## HfO2:(Ca,Mo) in the polar Pca2₁ phase, on 3.12% and 3.12% of cation sites respectively, zero pressure, one Hf30CaMoO64 SQS
LDA results
remark: not checked against measurements
unit-cell parameter a: 5.185 Å
b lattice parameter: 4.981 Å
c: 5.004 Å

## freestanding 1LG, one impact of a neutral 5 eV F atom, incident along the normal, aimed at a point 0.1 Å from the highest C atom, on a line that passes 0.10 Å from C at the top and 1.36 Å from C at the top, slab at 0 K
r2SCAN molecular dynamics results
remark: the total energy wasn't well conserved; an atom too slow to escape was removed all the same; one trajectory, not a mean
final kinetic energy Ek of the atoms left behind after a 126 fs simulation: 2.24 eV
rise in the system's potential energy when the run ends at 126 fs: 2.84 eV
final energy loss to the surrounding solid through damping after 126 fs: 0.25 eV

## 4H-silicon carbide in P6_3mc, (C_i–C_i) defect complex, spin-polarized, total moment 1 μB at charge state +1 and 0 μB at charge state 0
DD-r2SCAN results
remark: such values missed their lab check
full width at half maximum of the emission band at 0 K for electron capture at charge +1: 0.50 eV

## amorphous SiO2 with 1.4 free OH groups per nm², one impact of a neutral 25 eV H atom, 0 K slab, normal-incidence trajectory whose line lies 0.34 Å from O 0.6 Å under the top and 1.46 Å from Si 1.2 Å under the top, taken at the projectile's force maximum
PBEsol on r2SCAN geometries results
remark: not checked against measurements; one trajectory, not a mean; a learned potential made the glass
potential energy referenced to the undisturbed surface and a distant projectile: 15.01 eV

## silicon, (Cr_i–In_Si) defect complex, charge +1, spin 2, about Cs symmetry, nucleus: In with 4 Si at 2.45 to 2.68 Å and 1 Cr at 2.61 Å, part of the defect, 2.61 Å from the atom with the most spin
DD-PBE0 on HSE06 geometries results
remark: rough, as it's sensitive to the k-mesh; the isotropic part lacks core polarization
isotropic hyperfine coupling constant a_iso for ¹¹⁵In: -10.6 MHz
¹¹⁵In dipolar hyperfine coupling T (A∥ = A_iso + 2T): -9.63 MHz

## bixbyite yttrium oxide, Fe_Y, ground-state configuration in each charge state
r2SCAN results
remark: the supercell may bias an open shell's anisotropy; not checked against measurements
lowest of the three principal elastic dipole components, charge -1, Fermi level pinned to the VBM (positive = lattice dilation): -6.3 eV
middle of the three eigenvalues of the elastic dipole P, charge state q = -1, Fermi level pinned at the VBM, P > 0 for expansion: -4.9 eV
largest elastic dipole eigenvalue at charge -1, Fermi energy at the valence-band maximum (positive if the lattice expands): -3.2 eV

## the aqueous equilibrium [Ru(OH)4(H2O)2] + C2H5NO2 ⇌ [Ru(C2H4NO2)(OH)3(H2O)] + 2 H2O, ligand, in any protonation state: glycinate
ωB97M-V/C-PCM//B3LYP-D4 with no outer waters results
remark: not checked against measurements, and ωB97M-V/SMD's mean absolute error on binding constants is 9.3 log units
logarithm of the equilibrium constant (log_10 K) at 25 °C: 15.2

## m-hafnium oxide, (Va_O–C_O) defect complex, 4-fold Hf-coordinated O site (mean distance 2.20 Å) and 3-fold Hf-coordinated O site (mean distance 2.08 Å), total magnetic moment 0 μB for q = +2 and 1 μB for q = +1, metastable configuration for q = +2
HSE06 results
remark: one charge is never the lowest (negative U); a lower electronic state was found; such energies were too low in their lab check
Eem for electron capture at q = +2 (vertical, if radiative): 0.58 eV
vertical optical ionization energy, electron to the conduction band, initial charge state +1: 5.34 eV

## H-covered Si(001)-2×1, reaction Ga(CH3)3(g) + H* → Ga(CH3)2* + CH4(g) (exchange with a surface group; the two bonds swap partners) at a surface Ge atom next to Ge, 2.36 nm² cell
RPBE//r2SCAN+rVV10 results
remark: not checked against measurements
adsorption energy prior to reaction (negative values indicate binding): 0.28 eV
final-state energy with the by-product desorbed, referenced to the isolated reactants: -0.82 eV
E(adsorbed products before desorption) − E(separated reactants): -0.62 eV
volatile by-product desorption energy: -0.19 eV

## bare TiSi2 (001) substrate (C54 phase), Cl atom (in Cl2Sn; bonded to Sn, and to Ti of the surface; one of 2 alike) of reacted SnCl4 (split into Cl2Sn (on Si and Ti) and 2 × Cl (on Ti)), coverage = 0.64/nm2
PBEsol ΔSCF on r2SCAN+rVV10 geometries results
remark: its lab check passed, but had no case like this; the thin slab distorts; the surface is metastable, as it has a lower form; other products may be lower
binding energy of the Cl 2p3/2 photoemission line (zero at the Fermi level, calibrated using one measured line): 198.51 eV

## alpha-alumina, (Cl_O–Ca_Al) defect complex, charge +1, spin 1/2, about C1 symmetry, nucleus: Al with 6 O at 1.85 to 1.97 Å, 1.87 Å from the atom with the most spin
HSE06 results
remark: the isotropic part lacks core polarization
smallest-magnitude principal value of the ²⁷Al hyperfine tensor: -10.6 MHz
aluminum-27 A-tensor principal value ranked second by magnitude: -12.6 MHz
largest-magnitude principal value of the ²⁷Al hyperfine tensor: -13.3 MHz

## reaction Al(iPr-amd)* → Al* + iPr-amd* on Al-terminated NiAl(100), iPr-amd: N,N'-diisopropylacetamidinate
harmonic transition-state theory on optB88-vdW//rev-vdW-DF2 results
remark: the same calculation in rev-vdW-DF2 missed its lab check on barriers
log10 of the forward rate coefficient in s⁻¹ at 200 °C: 6.1
log10 of the forward rate coefficient in s⁻¹ at 300 °C: 7.4
log10 of the forward rate coefficient in s⁻¹ at 400 °C: 8.3
common logarithm of the rate constant of the back reaction in s⁻¹ per site, at 300 °C and unit coverages: 0.8

## RuTi in Pm-3m, F trapped at a vacancy of Ti
PBEsol on rescaled r2SCAN geometries results
remark: not checked against measurements
base-10 logarithm of the number of vacancies per host atom needed to bind half of the fluorine atoms at 100 °C: -33.0
base-10 logarithm of the number of vacancies per host atom needed to bind half of the fluorine atoms at 400 °C: -18.6
base-10 logarithm of the number of vacancies per host atom needed to bind half of the fluorine atoms at 800 °C: -12.0

## TiN(001)/m-HfO2(010)/TiN(001) (+7.5 O/nm²), O atom (bonded to 1 H at 0.99 Å, 1 Ti at 2.04 Å and 2 Hf at 2.25 to 2.51 Å; bonded to the added H; 2.2 Å into the monoclinic HfO2(010) from the electrode's outer plane) at interstitial H (2.1 Å into the monoclinic HfO2(010) from the electrode's outer plane) in a stack
PBEsol ΔSCF on r2SCAN geometries results
remark: atoms' shifts narrowly missed their lab check; one small model of the interface; the oxide's binding energies are probably too high
O 1s CEBE (zero at EF, scale calibrated to one measured line): 531.19 eV

## hydroxylated bixbyite In2O3(111), with 3.4 bridging OH per nm², adsorbed product of the step O-H* + Ti(OiPr)4 → O-Ti(OiPr)3* + iPrOH, coverage 0.56 per nm²
r2SCAN on r2SCAN+rVV10 geometries results
remark: the product may have lower forms
change in vacuum level on adsorption (after minus before): -0.30 eV

## organosilicate glass (SiCOH) with CH3/Si = 1/3 (Si30C10O55H30 model), reaction Si-O + HBr → Si-Br + H-O of one molecule with one Si-O bond, IS, molecule beside a single 1.62 Å bond chosen for low ETS, 4 O around the attacked Si and 2 Si around the leaving O, whose other bond lies at 122° to this one
r2SCAN+rVV10 results
remark: the glass is a bond-switching model
Si–O distance (attacked atom to leaving atom): 1.63 Å
distance of the molecule's bromine atom from the attacked silicon atom: 4.54 Å
internuclear distance r from the transferred H to the Br of the attacking molecule: 1.44 Å
interatomic distance between the departing O and the migrating H: 2.01 Å

## an extra Rh atom in amorphous La2O3, Fermi level at mid-gap
DD-PBE0 on r2SCAN geometries results
remark: not checked against measurements; a learned potential made the glass
energetically favoured charge state: 1 e

## HZO in Pc, (La_Hf–Al_Hf) defect complex, polar orthorhombic phase, Hf and Zr in alternate (001) planes, charge -1, spin 1/2, about C1 symmetry, nucleus: O with 1 Al at 1.88 Å, 1 Zr at 2.28 Å and 1 La at 2.60 Å, with the most spin
HSE06 results
remark: this charge is never the stable one
p-projected spin magnetization within the atom's PAW sphere: 0.518 electrons

## cuprite (cuprous oxide), (H_i–Zn_Cu) defect complex, ground-state configuration in each charge state
r2SCAN results
remark: not checked against measurements
lowest principal value of the force dipole tensor at defect charge q = 0 (positive when it dilates the crystal): 1.5 eV
intermediate eigenvalue of the elastic dipole tensor in charge state 0 (positive for lattice expansion): 2.3 eV
largest principal value of the elastic dipole tensor in charge state 0 (positive for lattice expansion): 4.3 eV

## reaction Ni(Me-amd)2(g) → Ni(s) + 1/2 C2H4(g) + 4 HCN(g) + 3 CH4(g), Me-amd: N,N'-dimethylacetamidinate
ωB97M(2) with measured sublimation enthalpies results
remark: the same calculation in ωB97M-V missed its lab check
ΔrH(298 K): 2.64 eV

## indium zinc oxide (amorphous, 2 In per 1 Zn), O atom (neighbours Zn at 1.96 Å (which has 4 O), In at 2.18 Å (5 O), In at 2.19 Å (6 O), In at 2.20 Å (5 O); 2.42 Å from the defect) at an O vacancy (charge +2; the missing O was bonded to 2 In and 2 Zn; nearest metals Zn at 2.1 Å, In at 2.4 Å, Zn at 2.5 Å, In at 2.7 Å and In at 3.2 Å)
r2SCAN with a full core hole results
remark: such values missed their lab check; a learned potential made the glass
change in oxygen K-edge X-ray absorption onset energy from that of the same atom without the defect: -0.43 eV
O K-edge absorption centroid shift relative to the same atom without the defect: -0.07 eV

## cubic scandium oxide, (N_O–F_O) defect complex, ground-state configuration in each charge state
DD-r2SCAN results
remark: not checked against measurements
transition level ε(0/1−) measured from the VBM: 6.20 eV
linear pressure coefficient of ε(0/-1) − E_VBM: 21 meV/GPa
pressure coefficient of the energy separation from the (0/-1) level up to the CBM: -12 meV/GPa

## Si2Cl6/θ-TaN(0001), bare Ta termination, coverage 1.12 × 10¹⁴ cm⁻², molecular state
rev-vdW-DF2 results
remark: the surface is metastable, as it has a lower form; at best metastable, as a reacted form is lower in r2SCAN+rVV10
minimum Cl-Ta distance between adsorbate Cl and surface Ta: 2.67 Å

## amorphous In-Ga-Zn-O (In:Ga:Zn = 4:1:1), O atom (bonded to 4 In; 3.40 Å from the defect) at interstitial H (charge +1; as a hydroxyl; nearest metals Ga at 2.7 Å, In at 2.7 Å, In at 2.8 Å, In at 2.9 Å and In at 3.0 Å)
r2SCAN results
remark: not checked against measurements; a learned potential made the glass; includes a lasting rearrangement of the glass; without the cell's charged background, about 0.2 eV higher per unit of positive charge; with the core hole its sign may differ
initial-state contribution to the O 1s binding energy shift from the average over O atoms in the defect-free film: 0.32 eV
initial-state ΔBE(O 1s) vs. the same atom without the defect: 0.45 eV